DFT results

Within harmonic transition-state theory on rev-vdW-DF2, the reaction CH3OH* → CH3* + OH* on Ru(0001) precovered with 2.5 acac per nm² (1.59 nm² cell, acac: acetylacetonate) (remark: this method missed its lab check on clean surfaces' barriers; the barrier may be too high, as the path starts above the reactants' lowest state; the barrier may be too low, as DFT didn't follow the whole path) is found to have a log₁₀ of the forward rate constant kf (s⁻¹) at 200 °C of -3.1, a log₁₀ of the forward rate constant kf (s⁻¹) at 300 °C of 0.0, a log₁₀ of the forward rate constant kf (s⁻¹) at 400 °C of 2.1, a log10 kb (s⁻¹ per site, unit coverages) at 300 °C of -9.6 and a log10 γ (reaction probability per gas-phase collision with the surface, no blocking by the layer, 300 °C) of -10.2. One impact of a neutral 50 eV Ar atom on H-terminated Si(111) with 5.2 H per nm² replaced by F (perpendicular incidence, target point 0.1 Å from the highest Si, line 0.10 Å from H lying 1.5 Å above the top and 0.10 Å from Si lying at the top, substrate at 0 K, snapshot at the projectile's force maximum) was studied in r²SCAN (remark: not checked against measurements; one trajectory, not a mean), where its system potential energy measured from that of the unperturbed target and the free projectile equals 12.37 eV. Substitutional N next to substitutional Sn in germanium (lowest-energy configuration for each charge state) was studied in r²SCAN, where its V_rel (q = 0) equals -11.3 Å^3, its formation energy sensitivity to equibiaxial tensile strain in the (001) plane for the defect with charge 0, ∂E_form/∂ε equals 66 meV/%, its minimum ∂E_form/∂ε over orientations, uniaxial tension along [110] with lateral relaxation, charge state 0 equals 31 meV/% and its highest slope of formation energy vs. tensile strain among defect orientations, uniaxial stress along [110], charge 0 equals 34 meV/%. the aqueous cleavage of the Si-O bond of Si-OH at a corner of the cube Si8O12, whose other corners bear H (a cluster model of SiO2) by acid hydrolysis with H3O⁺ (3 additional explicit water molecules, 1 M etchant, associative mechanism) was studied in r²SCAN-D4/SMD//B3LYP-D4 (remark: this method missed its lab check; the change with temperature is unreliable; probably too high, as the hydronium must stay beside the bond), where its log10 of the pseudo-first-order Eyring rate constant per bond in s⁻¹ at 80 °C and 1 mol/L etchant equals -2.0 and its log10 of the pseudo-first-order Eyring rate constant per bond in s⁻¹ at 160 °C and 1 mol/L etchant equals -1.0. A surface O atom (bonded to H and Hf, and to Ta of the adsorbate; donating an H bond to O; 0.1 Å below the adsorbate-free surface's top heavy atom) beside intact adsorbed Ta(NMe2)5 on amorphous HfO₂ with a surface OH density of 6.7 nm⁻² (surface concentration Γ = 0.84 nm⁻²) was studied in HSE06 ΔSCF on r²SCAN+rVV10 geometries (remark: its lab check passed, but had no case like this; one small patch, and a learned potential made the glass; a bond of the surface opens), where its O 1s core-level binding energy (CLBE, from the surface's pre-adsorption vacuum level, aligned to one measured peak) equals 535.50 eV and its O 1s core-level shift with respect to the substrate line equals 1.15 eV. Within PBEsol on HSE06 geometries, Hf substituting for Al next to a vacancy on the N sublattice in aluminum nitride (charge -1, spin 1/2, about C1 symmetry, nucleus: N with 4 Al at 1.87 to 1.96 Å, 3.53 Å from the atom with the most spin, mean of 2 alike) is found to have a ¹⁴N isotropic hyperfine coupling constant of 23.3 MHz, a ¹⁴N anisotropic hyperfine constant b (A∥ = a + 2b) of 2.47 MHz, a CQ(¹⁴N) of -0.23 MHz and a ∫(ρ↑ − ρ↓) dV over the atom's Voronoi cell of 0.060 electrons. a free-standing (11-20) film of 10 cation layers cut from wurtzite (P63mc) ZnO (with 1 × (O replaced by 2 Cl) on each face per 29 Å² cell) was studied in one-shot HSE06 on r²SCAN+rVV10 orbitals and geometries (remark: not checked against measurements; the k-mesh can miss a band edge), where its electron affinity (EA) based on the bulk conduction band edge, averaged over the top and bottom surfaces equals 5.01 eV. the reaction AlH2(acac)* → AlH(acac)* + H* on Al-terminated NiAl(100) (acac: acetylacetonate) was studied in harmonic transition-state theory on r²SCAN+rVV10//rev-vdW-DF2 (remark: the same calculation in rev-vdW-DF2 missed its lab check on barriers; a bond is so stretched that an adsorbate may be little more than its pieces), where its log₁₀ of the forward rate constant kf (s⁻¹) at 200 °C equals 9.4, its log₁₀ of the forward rate constant kf (s⁻¹) at 300 °C equals 10.1 and its log₁₀ of the forward rate constant kf (s⁻¹) at 400 °C equals 10.5.